Calculations on bismuth-site antimony in Au1 Bi1 Cs2 (Cmcm, No. 63) (1/8 substitution) with PET-OMat-S (machine-learned potential) yield a substitution energy of -0.3 eV.
With DFT-PBEsol, we obtain for W substituting for V in BaVS2O8 (R-3) (1 in 4) a substitution energy of 5.4 eV.
Calculations on Se substituting for S in a sheet of NbS2 (1 in 24) with GAM (remark: doubtful: it includes the strain energy of another functional's geometry) yield a substitution energy of -0.9 eV.
With DFT-HSE06, we obtain for Co substituting for Ni in LaRhNiP2 (Cmme) (1 in 6) a substitution energy of 0.3 eV.
Calculations on aluminum-site cadmium in Al1 Nb1 Ni2 (P6_3/mmc, No. 194) (1/8 substitution) with OFR2 (remark: doubtful: it includes the strain energy of another functional's geometry) yield a substitution energy of 1.9 eV.
Calculations on arsenic-site tin in As1 C1 Nb1 Ta1 (P-3m1, No. 164) (1/8 substitution) with r²SCAN+SOC yield a substitution energy of 1.9 eV.
With OFR2, we obtain for palladium-site platinum (next to 3 Ca and 6 In) in Ca1 In1 Pd1 (P31m, No. 157) (1/9 substitution) (remark: doubtful: it includes the strain energy of another functional's geometry) a substitution energy of -0.4 eV.
With DFT-PBEsol, we obtain for iridium-site nickel in Al2 Ir1 La1 (R3m, No. 160) (1/16 substitution) a substitution energy of 1.0 eV.
With DFT-HSE06, we obtain for cobalt-site gallium in fluorite-type CoSi2 (Fm-3m, No. 225) (1/8 substitution) a substitution energy of 1.9 eV.
Calculations on bismuth-site tin (site 1 of 2) in As1 Bi2 Sb1 Sc4 (P2/m, No. 10) (1/8 substitution) with DFT-PBEsol yield a substitution energy of 0.6 eV.
Calculations on aluminum-site indium in chalcopyrite AgAlSe2 (1/10 substitution) with DFT-r2SCAN yield a substitution energy of 0.9 eV.
With r²SCAN+D3(BJ), we obtain for sulfur-site bromine (site 3 of 8) in Nb1 S8 Sn3 (P3m1, No. 156) (1/24 substitution) (remark: doubtful: the cells may differ in a second way, such as a distortion that only some of them made, so their differences needn't come from the stated change) a substitution energy of 0.3 eV.
Calculations on palladium-site beryllium in In1 Pd3 (Pm-3m, No. 221) (1/24 substitution) with DFT-HSE06 yield a substitution energy of -0.3 eV.
With GAM, we obtain for indium-site mercury (next to 5 In and 6 Pd) in In1 Pd1 (C2/m, No. 12) (1/15 substitution) (remark: doubtful: it includes the strain energy of another functional's geometry) a substitution energy of 0.9 eV.
Calculations on carbon-site fluorine in Mo2GaC MAX phase (P6_3/mmc, No. 194) (1/8 substitution) with DFT-PBEsol yield a substitution energy of 1.0 eV.
With DFT-r2SCAN, we obtain for phosphorus-site antimony in Cs1 H2 O2 P1 (Pnma, No. 62) (1/8 substitution) a substitution energy of 4.2 eV.
With DFT-PBEsol, we obtain for indium-site chromium (11-fold site) in In3 Ni2 (P-3m1, No. 164) (1/18 substitution) a substitution energy of 1.5 eV.
Calculations on tin-site lead (next to 3 Ge and 1 Sn) in Ge6 Si1 Sn5 (P1, No. 1) (1/10 substitution) with DFT-HSE06 (remark: doubtful: it includes the strain energy of another functional's geometry) yield a substitution energy of 0.5 eV.
With r²SCAN+D3(BJ), we obtain for hafnium-site sodium in 1T-HfTe2 (P-3m1, No. 164) (1/9 substitution) a substitution energy of 2.6 eV.
With DFT-r2SCAN, we obtain for silver-site cadmium (next to 8 Ca) in Ag5 Ca6 Ir1 (C2/m, No. 12) (1/15 substitution) a substitution energy of 0.1 eV.
With MACE-MPA-0+D3(BJ) (machine-learned potential), we obtain for germanium-site silicon in Ge2 Mg3 O8 Zn1 (R-3m, No. 166) (1/4 substitution) a substitution energy of -3.0 eV.
With r²SCAN+D4, we obtain for zinc-site aluminum (site 3 of 3) in Cd1 O7 Zn6 (Imm2, No. 44) (1/12 substitution) a substitution energy of -3.2 eV.
With DFT-r2SCAN, we obtain for Bi substituting for Te (next to 2 V and 1 Zr) in a sheet of ZrV2Te6 (1 in 18) a substitution energy of 1.2 eV.
Calculations on sulfur-site selenium (next to 2 In, 3 Na and 1 Tl) in In1 Na2 S4 Tl1 (P2/m, No. 10) (1/16 substitution) with DFT-r2SCAN yield a substitution energy of 0.2 eV.
Calculations on cadmium-site chromium in Cd1 In2 O4 (I4_1/amd, No. 141) (1/4 substitution) with DFT-r2SCAN (remark: doubtful: the run may have ended in a false, metastable or unconverged electronic or spin state) yield a substitution energy of 0.1 eV.
Calculations on cesium-site rubidium in Cl2 Cs2 F4 Pt1 (I4/mmm, No. 139) (1/8 substitution) with DFT-r2SCAN yield a substitution energy of 0.2 eV.
Calculations on Se substituting for S in a sheet of HfS2 (1 in 24) with PET-OMat-S (machine-learned potential) yield a substitution energy of 0.4 eV.
Calculations on zinc-site aluminum in Cu3 Ru1 Zn4 (P4/mmm, No. 123) (1/16 substitution) with DFT-HSE06 yield a substitution energy of -0.6 eV.
With DFT-HSE06, we obtain for C substituting for B (9-fold site) in Fe3B4 (Immm) (1 in 20) (remark: doubtful) a substitution energy of 1.4 eV.
Calculations on strontium-site lanthanum (site 2 of 2) in Al3 Sr2 Zn1 (Cm, No. 8) (1/8 substitution) with WC (remark: doubtful: it includes the strain energy of another functional's geometry) yield a substitution energy of -0.4 eV.
Calculations on indium-site lead (site 1 of 2) in Ca2 In3 (Fdd2, No. 43) (1/18 substitution) with DFT-HSE06 yield a substitution energy of 0.0 eV.
With MACE-MPA-0 (machine-learned potential), we obtain for tin-site indium in Ba3 O7 Sn2 (I4/mmm, No. 139) (1/4 substitution) a substitution energy of 1.5 eV.